Calculated properties

Task: estimate the PBE+D3(BJ) result for BaTl$_2$ (space group P6/mmm) (remark: doubtful: it relaxed to a cell whose proportions differ from the given one's by over 8%).
Answer: N(E) within ~0.2 eV of E$_F$ 0.806 states/eV per atom and average Fermi velocity 5.630 10⁵ m/s

Task: estimate the DFT-PBE result for Nb$_2$Co$_3$Si Laves phase.
Answer: formation enthalpy -0.5 eV/atom

Task: estimate the r2SCAN+D3(BJ) result for Zr$_3$Se$_5$Te (space group P3m1) (remark: doubtful).
Answer: mean atomic volume 26 A^3/atom

Q: What does DFT-PBEsol give for ZrTi7N8 (space group C2/m) (+0.5% biaxial strain in the (001) plane)?
A: The a is 10.48 Å, the unit cell dimension b is 6.059 Å, the length of lattice vector c is 5.188 Å, the ρ is 5.762 g/cm3, the mean nearest-neighbor separation is 2.094 Å and the shortest Zr nearest-neighbour distance is 2.188 Å.

Task: estimate the MACE-MPA-0 (machine-learned potential) result for Ge3C (space group P-4m2) (remark: doubtful: it relaxed to a cell whose proportions differ from the given one's by over 8%).
Answer: Voigt–Reuss–Hill shear modulus 37.44 GPa, Hill Young's modulus E$_H$ 102.6 GPa, elastic tensor component C$_{11}$ 173.4 GPa, elastic tensor component C$_{12}$ 94.75 GPa, elastic tensor component C$_{13}$ 116.1 GPa and elastic tensor component C$_{33}$ 195.8 GPa

Task: estimate the AM05 result for monoclinic barium bismuthate (space group C2/m).
Answer: calculated bandgap energy 0.0 eV

Q: What does DFT (LDA) give for Cr$_2$Nb$_2$C$_3$Si (space group P3m1) (+1% (0001) biaxial strain, out-of-plane dimension fixed)?
A: The mean nearest-neighbor separation is 2.142 Å, the shortest Si nearest-neighbour distance is 2.521 Å and the longest center-to-vertex distance in the Si coordination polyhedron is 3.193 Å.

Task: estimate the PET-OMAD-S (machine-learned potential) result for Cs$_2$Pb$_2$Cl$_3$Br$_3$ (space group P$\bar{4}$m2) (ε$_{biax}$ = +3% in the (001) plane).
Answer: strain-induced change in total energy 10.82 meV/atom and average of the two in-plane principal stresses (tension taken as positive) 1.423 GPa

Q: What does DFT-PBE give for CrAlB3 (space group Cm) (-2% biaxial strain in the (001) plane) (remark: doubtful)?
A: The N(E) within ~0.2 eV of E$_F$ is 0.169 states/eV per atom.

Q: What does DFT (LDA) give for an isolated sheet of indium monoselenide?
A: The ionization potential (IP) is 6.1 eV.

Task: estimate the SCAN result for ordered Mg$_{0.2}$Zn$_{0.8}$O (space group I$\bar{4}$m2) (pressurized to 7.5 GPa).
Answer: directionally averaged hole effective mass (harmonic mean) 0.788 mₑ

Q: What does DFT-PBE give for LiBSe$_2$ (space group P3m1)?
A: The softest optical mode frequency at q = 0 (negative if unstable) is 39.33 cm-1.